Computed values

C14H14N4O6 [P-1, No. 2] (uniaxially strained by +2.4% along [010]) was studied in rVV10, where its energy relative to the unstrained cell equals 0.288 meV/atom and its uniaxial stress, positive in tension equals 0.425 GPa.
Li10O9Zn4 [P42/nmc, No. 137] (under biaxial strain of +1.5% in the (001) plane) was studied in PET-OMat-S (machine-learned potential), where its energy relative to the unstrained cell equals 2.481 meV/atom and its mean in-plane stress, positive in tension equals 2.659 GPa.
F2HLi [R-3m, No. 166] (biaxially strained by +4.5% in the (11-20) plane, cell otherwise fixed) was studied in LDA, where its energy relative to the unstrained cell equals 15.90 meV/atom and its mean in-plane stress, positive in tension equals 7.321 GPa.
AgCdY2 [P4/mmm, No. 123] (under biaxial strain of +3.6% in the (001) plane) was studied in mBEEF (remark: doubtful), where its energy relative to the unstrained cell equals 20.75 meV/atom.